Computed values

formula; space group; observed; theory; result
Ba3Pd2Ag2Zn4; P-3m1, no. 164; -; r2SCAN; resistivity times mean free path along worst axis 43.6 ×10⁻¹⁶ Ω m²
CuAsTe; Pnma, no. 62; -; r2SCAN; "reflectance (450 nm) 40 %; reflectance (550 nm) 39 %; reflectance (633 nm) 40 %; reflectance (650 nm) 39 %"
VFe3Rh4; Pmma; -; r2SCAN; "mean Bader charge (V) 1.20 e; mean Bader charge (Fe) 0.63 e; mean Bader charge (Rh) -0.77 e"
Ti2Pd6Pt; C2/m; -; r2SCAN; "permittivity at 633 nm (ε1) 12; permittivity at 633 nm (ε2) 38"
YScSb; I4/mmm, no. 139; -; r²SCAN+rVV10; "colour CIELAB (L*) 63; colour CIELAB (a*) 4; colour CIELAB (b*) -8; colour CIELAB (C*) 9"
Sc4RhAl12; Im-3m; -; r2SCAN; volume 17 Å³ per atom
LaPdZn4; Pmma, no. 51; -; r2SCAN; "quadrupole coupling size (Pd) 165 MHz; highest NQR line (Pd) 47.9 MHz"
BaWO4; I41/amd, no. 141; BaWO4 (I41/a): formation enthalpy = -402 kcal/mol, or -2.91 eV/atom (298 K); r2SCAN; formation energy -2.8 eV per atom
D022 VNi3; I4/mmm, no. 139; -; r2SCAN; "plasma frequency 3.89 eV; rms Fermi velocity 3.42 ×10⁵ m/s; resistivity times mean free path 12.0 ×10⁻¹⁶ Ω m²; lowest plasma frequency 3.88 eV; highest plasma frequency 3.91 eV; resistivity times mean free path along best axis 11.4 ×10⁻¹⁶ Ω m²"
RbZnBe3F9; P-6c2; -; r2SCAN; "mean Bader charge (Rb) 0.94 e; mean Bader charge (Zn) 1.56 e; mean Bader charge (Be) 1.79 e; mean Bader charge (F) -0.87 e"
Mg4Ag; I4/m, no. 87; -; r2SCAN; "reflectance (450 nm) 89 %; reflectance (550 nm) 87 %; reflectance (633 nm) 86 %; reflectance (650 nm) 86 %"
Cs2Ag2US4; C2/m, no. 12; -; HSE06; calculated least direct gap 2.26 eV